Formula	Space group	Functional	Remark	Result
EuGe2I6	C2/m, #12	r2SCAN+U	-	Curie–Weiss θ 5.2 K
Sc5Ga3Al	P63/mcm, #193	DFT (r2SCAN)	-	Curie–Weiss θ 43 K
Mn2SiB2	Cmmm, #65	DFT (r2SCAN)	-	Curie–Weiss θ -44 K; slowest magnon speed 50 km/s
MnSbSe2Br	Pnma, #62	DFT (r2SCAN)	-	Curie–Weiss θ -113 K
Mo3S4	P-1, #2	DFT (r2SCAN)	-	Curie–Weiss θ 6.9 K
V2RuGa	Immm, #71	DFT (r2SCAN)	The state that began with all its spins parallel has lost its moments, and lies 5.6 meV per spin above this order in r2SCAN, which is far less than parallel spins do in the model. So its spins don't follow the model, and none of these values can be relied on	Curie–Weiss θ -364 K
Sr2Eu(BO3)2	C2/m	r2SCAN+U	-	Curie–Weiss θ -1.1 K
MgNiCo5O12	P1, #1	DFT (r2SCAN)	-	Curie–Weiss θ -35 K
CaMn2ZrO6	R3, #146	DFT (r2SCAN)	-	Curie–Weiss θ 168 K
Rb2LaOsO6	Fm-3m, #225	DFT (r2SCAN)	-	Curie–Weiss θ 84 K
NiRhO4	Cmmm, #65	DFT (r2SCAN)	-	Curie–Weiss θ 245 K
MnOF	Imma, #74	DFT (r2SCAN)	-	Curie–Weiss θ -429 K
HfTaMn	Imma, #74	DFT (r2SCAN)	-	Curie–Weiss θ 281 K
EuPb	P4/mmm, #123	r2SCAN+U	-	Curie–Weiss θ -80 K
CrZn5	Cmmm, #65	DFT (r2SCAN)	-	Curie–Weiss θ 133 K
CsMnTe2	C2/m, #12	DFT (r2SCAN)	-	Curie–Weiss θ -342 K